{"compound": "bilayer of MoSiGeN4 (N-Si-N-Mo-N-Ge-N from the bottom) on WSi2N4 with its upper layer shifted 5/12 of the cell's long diagonal from AbBcBbA AbBcBbA stacking", "system": "sites lettered from the bottom, anions in capitals, strained to a common lattice, AbBcBbA BcCaCcB is at 1/3", "method": "r2SCAN+rVV10", "remark": "not checked against measurements", "ΔE relative to AbBcBbA BcCaCcB stacking [meV per unit cell]": 7.41, "van der Waals gap (distance between facing atomic planes) [Å]": 3.039, "Δφ (electrostatic potential in vacuum, above minus below) [mV]": -482.7}
{"compound": "zinc-blende ZnS", "space_group": "F-43m", "system": "Sb on Zn's site, in the growth that favours it most, with chemical potentials relative to the elements of 0 eV for Sb and -1.46 eV for Zn", "method": "r2SCAN with HSE06 band edges", "remark": "an unsure finite-size correction; not checked against measurements", "formation energy at the VBM for charge state +3 [eV]": -0.34}
{"compound": "the reactant complex of the gas-phase protolysis W(CH3O)2Br3 + CH3OH → W(CH3O)3Br2 + HBr", "system": "doublet", "method": "PBE0-D3(BJ)//ωB97X-D3(BJ)", "remark": "not checked against measurements; strong spin-orbit coupling is left out", "relative enthalpy at 298 K (vs. separated reactants) [kJ mol⁻¹]": -91.0}
{"compound": "La2Hf2O7 (amorphous)", "system": "reaction La-O + NH3 → La-NH2 + H-O of one molecule with one La-O bond, a single bond of length 2.43 Å selected for low TS energy, target La bound to 5 O, departing O bound to 1 Hf plus 2 La at 118° and 129° from the bond", "method": "PBE0-D3(BJ) on r2SCAN+rVV10 geometries", "remark": "not checked against measurements; a learned potential made the glass; other bonds change too; the search is unsure in glasses with a metal", "reactant complex energy with respect to the isolated molecule and the empty glass [eV]": -0.16}
{"compound": "gaseous NiH(dmamp)", "system": "name: (1-dimethylamino-2-methyl-2-propoxo)hydridonickel", "method": "ωB97M-V//ωB97X-D3(BJ)", "Ni(3d) character of the attached electron's orbital at the anion's equilibrium geometry [%]": 90, "O(2p) character of the attached electron's orbital at the anion's equilibrium geometry [%]": 5, "r_rms (added-electron orbital, anion at its optimized geometry) [Å]": 1.0}
{"compound": "breakup of surface-bound CH3OH into adsorbed CH3 and OH fragments on the (111) face of iridium already carrying 2.9 PF3 per square nanometer", "system": "slab cell with a surface area of 1.03 nm²", "method": "r2SCAN+rVV10//rev-vdW-DF2", "remark": "not checked against measurements", "reaction energy at infinite separation of the adsorbed species [eV]": -0.10}
{"compound": "gaseous TeH", "system": "name: tellurium monohydride", "method": "binary-encounter-Bethe (BEB) theory on Hartree-Fock orbitals with an ωB97M-V threshold", "remark": "this method missed its lab check", "maximum total ionisation cross section by electron impact [Å²]": 5.90}
{"compound": "bare (110)-oriented molybdenum surface", "system": "surface Mo atom (bonded to H and 10 Mo, and to C of the adsorbate; level with the adsorbate-free surface's top heavy atom; one of 3 alike) beside intact adsorbed Hf(MeCp)2Me(OMe), surface coverage 0.65 nm⁻²", "method": "r2SCAN ΔSCF on r2SCAN+rVV10 geometries", "remark": "its lab check passed, but had no case like this; partly dissociated, with a bond stretched by over 18%; at best metastable, as a reacted form is lower", "EB(Mo 3d5/2) (EF = 0, calibrated to one experimental line) [eV]": 227.66, "ΔBE(Mo 3d5/2) vs. the substrate peak [eV]": -0.23, "Mo 3d5/2 CLS in the initial-state approximation, relative to the substrate peak [eV]": -0.09, "core-hole screening contribution to the Mo 3d5/2 BE shift relative to the substrate signal [eV]": -0.14}
{"compound": "Ni(NO)(a) → Ni(a) + NO(a) on the Ni2Al3(10-11) surface terminated by Al", "method": "rev-vdW-DF2", "dTS(Ni-O), breaking bond [Å]": 2.60, "transition-state imaginary-mode wavenumber with immobile slab atoms, sign dropped [cm⁻¹]": 185, "transition-state net Bader charge of the adsorbate [e]": -3.84, "zero-point energy contribution to the forward activation barrier [eV]": -0.01}
{"compound": "polar orthorhombic Hf0.5Zr0.5O2 (space group 29) with cation-site Ba at 3.12% and compensating O vacancies on 1.56% of the O sublattice", "system": "(001) layer under equibiaxial strain of -1%, one Zr16Hf15BaO63 special quasi-random cell, domain-wall-free switching through Pbcm with oxygen displaced across the cation layers", "method": "DFT-PBEsol", "remark": "not checked against measurements", "ferroelectric switching energy barrier [meV per formula unit]": 139.3, "energy of the switched state relative to the initial state, with the dopant sites unchanged [meV per formula unit]": 0.5, "switched charge density along c divided by two (Ps) [μC/cm²]": 63.2}
{"compound": "H-saturated Si(100)-(2×1) dimer surface, one H per dimer atom", "system": "reaction Si-H* + Fe(iPr-amd)2 → Si-Fe(iPr-amd)* + HiPr-amd (ligand exchange on a hydrogen-ended surface; iPr-amd = N,N'-diisopropylacetamidinato), in-plane supercell area 1.18 nm²", "method": "transition-state theory on rev-vdW-DF2//r2SCAN+rVV10", "remark": "not checked against measurements; crowded by its periodic images; the products lie above the transition state", "log10(k/s⁻¹) from the adsorbed state at 100 °C": 5.6, "log10(k/s⁻¹) from the adsorbed state at 200 °C": 7.0, "log10(k/s⁻¹) from the adsorbed state at 300 °C": 8.0, "log10(k/s⁻¹) from the adsorbed state at 400 °C": 8.7}
{"compound": "amorphous Al2O3 on amorphous InGa3Zn2O8", "system": "In atom (bonded to 6 O at 2.07 to 2.43 Å; bonded to the added O; 5.6 Å into the amorphous InGa3Zn2O8 from the other interface) at interstitial O (charge 0; 6.4 Å into the amorphous InGa3Zn2O8 from the interface) in a stack", "method": "r2SCAN ΔSCF on HSE06 geometries", "remark": "atoms' shifts narrowly missed their lab check; one small model of the interface; includes a wider rearrangement of the stack; atoms move off their sites", "In 3d CLS vs. mean BE inside defect-free a-InGa3Zn2O8 [eV]": 0.24}
{"compound": "an extra Co atom in amorphous Ga2O3", "system": "charge +3, Fermi level at mid-gap, mean over cells' lowest sites", "method": "PBEsol on r2SCAN geometries", "remark": "not checked against measurements; a learned potential made the glass", "dissolution energy relative to bulk Co [eV]": -0.30, "solution energy relative to an isolated Co atom [eV]": -6.12}
{"compound": "a shorted capacitor of polar (Pca21) Hf0.5Zr0.5O2 (001) between W(110) electrodes", "system": "8 cation planes thick, ordered alloy, bcc W strained to fit the film, abrupt single-domain model, polarization counted from cubic fluorite, with 1/2 O removed for each outermost cation at its top interface, at the top electrode", "method": "LDA on r2SCAN+rVV10 geometries", "remark": "the same calculation in r2SCAN+rVV10 missed its lab check; includes any change in the interface's bonding", "electron barrier change ΔΦn upon polarization switching (away from the electrode minus toward it) [eV]": 0.34}
{"compound": "lone niobium atom on a free-standing one-layer 1T-SnS2 membrane with one missing S atom in the top face", "method": "rev-vdW-DF2 on r2SCAN+rVV10 geometries", "remark": "the same calculation in r2SCAN+rVV10 missed its lab check; may not be converged", "energy of the transition state for crossing the sheet, with the free atom as zero [eV]": -5.90, "ΔETS for passing through the sheet (ref. adatom on pristine sheet) [eV]": 0.23}
{"compound": "(0001) face of beta-Si3N4 bearing 6.0 fluorine atoms and 6.0 NH per square nanometer", "system": "etch step (*N)SiF3 + Cl(g) → *N• + SiClF3(g) (Cl• breaking the last Si-N back bond, from the Si side; once the site has reacted with 2 HF), 1.50 nm² slab cell", "method": "HSE06-D3(BJ)//r2SCAN+rVV10 with a CCSD(T) cluster correction", "remark": "not checked against measurements; without the halogen atom's spin-orbit coupling", "ΔEr from isolated reactants to desorbed products [eV]": 0.42, "reaction energy with products still adsorbed, relative to the separated reactants [eV]": 0.05}
{"compound": "Al(N(CH3)2)3 adsorbed on Al-terminated RuAl(100) precovered with 6.2 CO per nm²", "system": "slab cell with a surface area of 1.61 nm²", "method": "rev-vdW-DF2", "remark": "an adsorbed state may be short-lived", "longest intra-adsorbate Al-N bond length [Å]": 1.85, "longest intra-adsorbate C-N bond length [Å]": 1.45, "d_C–H of the adsorbed species [Å]": 1.16}
{"compound": "amorphous In-Ga-Zn oxide (In:Ga:Zn = 10:1:1)", "system": "In atom (bonded to 6 O at 2.13 to 2.24 Å), defect-free, quenched sample 5", "method": "LAK on r2SCAN geometries", "remark": "such values missed their lab check, which had only other elements; a learned potential made the glass", "C_Q(¹¹⁵In) [MHz]": 96}
{"compound": "H2SO5 oxidation of the Ge–Ge linkage of Ge(GeH3)2(OH)-GeH3 (a molecular model of germanium) in water", "system": "3 extra waters included explicitly, relative to the preassociated etchant at 1 M, single-step oxidation path", "method": "PBE0-D3(BJ)/SMD//B3LYP-D4", "remark": "this method missed its lab check; B3LYP-D4 and ωB97M-V disagree, so the saddle may be misplaced; ωB97M-V's barriers for Ge and SiGe are far above those from measured etch rates", "Gibbs free energy barrier at 25 °C (largest rise from the reactants or any preceding minimum) [kJ mol⁻¹]": 84.5, "base-10 logarithm of the per-bond Eyring rate in s⁻¹ at 25 °C and a pre-associated etchant concentration of 1 mol L⁻¹": -2.0}
{"compound": "gas-phase dissociation PdCpF → PdF + Cp", "method": "CCSD(T)//ωB97X-D3(BJ)", "remark": "not checked against measurements; a ground state's spin is unsure", "0 K bond dissociation energy [eV]": 2.45}
{"compound": "reaction Ni(CH2CHCH2)Cp(g) + 3 SiH3N(CH3)2(g) → NiSi2(s) + CpH(g) + SiH3CH2CHCH2(g) + 3 HN(CH3)2(g) + H2(g)", "method": "CCSD(T) with measured sublimation enthalpies and rev-vdW-DF2's formation energy of the solid", "reaction enthalpy ΔH at T = 298 K [eV]": -0.89}
{"compound": "aqueous [Cu(NH2OH)3]⁺", "system": "trigonal planar, singlet, ligand bound by 3 amine N, protonated at O on N ×3; ligand, in any protonation state: hydroxylamine", "method": "B3LYP-D4/C-PCM with no outer waters", "O–H bond length for the most positively charged H [Å]": 0.975, "zero-point energy (ZPE) [kJ mol⁻¹]": 335.9, "CN(Cu)": 3}
{"compound": "hydroxylated monoclinic ZrO2(-111) surface (4.5 bridging OH/nm²)", "system": "Cl atom (in CH3AlCl; bonded to Al, and to Zr of the surface) of the adsorbed product of the step O-H* + AlMe2Cl → O-AlMeCl* + CH4, surface coverage 0.75 nm⁻²", "method": "PBEsol ΔSCF on r2SCAN+rVV10 geometries", "remark": "not checked against measurements; the product may have lower forms", "gas-phase-referenced Cl 2p3/2 CLS (Me2AlCl, Cl bonded to Al) [eV]": -1.36}
{"compound": "non-crystalline In–Ga–Zn oxide with [In]:[Ga]:[Zn] = 2:1:1", "system": "In atom (bonded to 5 O; 2.80 Å from the defect) at an O vacancy with one H 2.1 Å away (charge -1; as H on metal; the missing O was bonded to 2 In and 1 Ga; the metals nearest to the vacant site are Ga at 1.5 Å, In at 1.7 Å, In at 2.3 Å, Ga at 3.8 Å and In at 3.9 Å)", "method": "HSE06 on r2SCAN geometries", "remark": "such values missed their lab check, which had only other elements; a learned potential made the glass; metals trap two of the electrons, and in HSE06 such forms are almost never as stable as charge +1", "C_Q(¹¹⁵In) [MHz]": -366}